1. CaHf2W2S6 (P4/mmm), at the lattice parameters of BaHf2W2S6: revPBE density of states within about 0.4 eV of the Fermi level 0.297 states/eV per atom
2. ordered In0.5Ga1.5O3 (Cm): DFT-PBEsol (remark: doubtful) hole mass (harmonic mean over directions) 3.211 m_e
3. rock salt barium sulfide: PET-OMat-S+D3(BJ) (machine-learned potential) longitudinal speed of sound in a polycrystal 4.219 km/s, transverse speed of sound in a polycrystal 2.412 km/s, elastic Debye temperature 249.8 K
4. Sc3AlO6 (Cm), uniaxial strain ε = +0.8% along [010]: DFT-PBE mean electron effective mass 1.67 electron masses
5. MoNbS4 (P-6m2): GFN1-xTB (tight binding) density of states within about 0.2 eV of the Fermi level 0.743 states/eV per atom
6. ordered Mg0.75Hg0.25O (Cm): DFT (LDA) computed band gap 0.66 eV
7. RbCuAlN2 (P-4m2), ε_biax = +0.5% in the (001) plane: DFT-PBEsol volume 16.6 Å³ per atom
8. IrCo2 (P3m1): DFT-PBE volume 12.4 Å³ per atom